Compound; Space group; Case; Functional; Remark; Result; measured
Zr2Pt3Se10; P-3m1; -; vdW-DF-C09; doubtful: it includes the strain energy of another functional's geometry; enthalpy of formation -0.74 eV/atom; -
MoSn3S8; R-3m; -1.2% biaxial strain parallel to (11-20); RPBE; doubtful: the run may have ended in a false, metastable or unconverged electronic or spin state; calculated VBM–CBM gap 0.00 eV; -
La3FeAl2O9; P4/mmm; at 12 GPa; DFT (PBEsol); -; "unit-cell parameter a 3.722 angstrom; lattice constant c 11.20 angstrom; mass per unit volume 7.178 g/cc; mean nearest-neighbor separation 2.012 angstrom; minimum first-shell distance around Al 1.849 angstrom; longest Al–neighbour distance in the first coordination sphere 1.861 angstrom"; -
Au3VO4; C2/c; -; DFT (r2SCAN); -; largest local magnetic moment (spin contribution) 0.000 μB; -
PbRuPAs; P3m1; -; DFT (PBEsol); -; enthalpy of formation 0.11 eV/atom; -
ZrNbCN; P4/mmm; -; CHGNet 0.3.0 (machine-learned potential); -; lowest zone-center optical phonon frequency (negative if imaginary) -31.47 1/cm; -
K2CuAsCl6; Fm-3m; -; DFT (PBEsol); without LO-TO splitting; maximum zone-center phonon frequency (no LO-TO splitting) 289 1/cm; -
silver aluminum ditelluride; Pm; +3% uniaxial strain parallel to [100]; DFT (PBEsol); -; "ΔE vs. the undeformed cell 1.394 meV per atom; tension-positive uniaxial stress 0.480 GPa"; -
GeSi2O6; C2; +1% uniaxial strain along [100]; DFT (PBE); -; calculated VBM–CBM gap 4.53 eV; -
TiNbAlC; P-3m1; +1.2% uniaxial strain parallel to [1-100]; DFT (PBEsol); -; calculated VBM–CBM gap 0.00 eV; -
CuF2; -; sheet; PBEsol+U; -; calculated VBM–CBM gap 2.92 eV; -
H2TaVS6; R3; -; DFT (r2SCAN); -; DOS near E_F (about ±0.2 eV) 0.275 states/eV per atom; -
carbon; -; free-standing 2D crystal, uniaxially strained by -1.5% along a shortest lattice vector; DFT (LDA); -; lowest zone-center optical phonon frequency (negative if imaginary) 891.9 1/cm; -
Ga4P2AsSb; Pmm2; -; SevenNet-0+D3(BJ) (machine-learned potential); -; "G_H 25.47 GPa; Young's modulus (Voigt–Reuss–Hill average) 68.16 GPa; VRH Poisson's ratio 0.338; empirical-model Hv 3.847 GPa; longitudinal sound velocity v_l (polycrystalline) 4.569 km s⁻¹; S-wave velocity of the polycrystalline material 2.262 km s⁻¹"; -
cubic perovskite monostrontium ruthenate; -; at 5 GPa; r²SCAN+rVV10; doubtful: the run may have ended in a false, metastable or unconverged electronic or spin state; total magnetic moment per atom 0.00 μB/atom; SrRuO3 (GdFeO3-type orthorhombic perovskite, Pnma) at ambient pressure: saturation moment per atom 0.32 μB (approximate)
Co2RuSi6; P-3m1; -; rSCAN; -; calculated VBM–CBM gap 0.00 eV; -